DFT results

Formula	Symmetry	Theory	Result
intermetallic Sr<sub>3</sub>Cu<sub>2</sub>Zn<sub>4</sub>	C2/m, monoclinic	r²SCAN	R at λ = 450 nm 59 %; R at λ = 550 nm 66 %; R at λ = 633 nm 67 %; R at λ = 650 nm 68 %
Zn<sub>8</sub>As<sub>5</sub>P	F-43m, cubic	r²SCAN	imaginary part of the dielectric constant due to interband transitions at 3 eV 13; imaginary part of the dielectric constant due to interband transitions at 5 eV 10
NaScVCl<sub>6</sub> (sodium scandium vanadium chloride)	P-31c, trigonal	r²SCAN+U	electric field gradient V<sub>zz</sub> at Na -0.167 ×10²¹ V/m²; asymmetry parameter of the electric field gradient at Na 0.00; size of the Na NMR quadrupolar coupling C<sub>Q</sub> 0.421 MHz; max. NQR freq. (Na) 0.211 MHz; electric field gradient V<sub>zz</sub> at Sc 0.177 ×10²¹ V/m²; asymmetry parameter of the electric field gradient at Sc 0.00
intermetallic Sc<sub>3</sub>Bi<sub>2</sub>	P4/m, tetragonal	r²SCAN+rVV10	g(E<sub>F</sub>) 0.72 per eV per atom